crystal, functional, remark, enthalpy change of the reaction at 298 K [kJ/mol]
the gas-phase reaction Cu(NEt2) → Cu(NHEt) + C2H4, r²SCAN-D4//PBE0-D3(BJ), not checked against measurements, 88.6